Simulation summary

According to r2SCAN, aluminum arsenide (F-43m, no. 216) (uniaxial strain ⊥ (111), zero transverse strain) has a strain energy (at 16.5% tensile strain) of 222.6 meV/atom, a strain energy (at 18% tensile strain) of 253.9 meV/atom and a strain energy (at 21% tensile strain) of 313.6 meV/atom.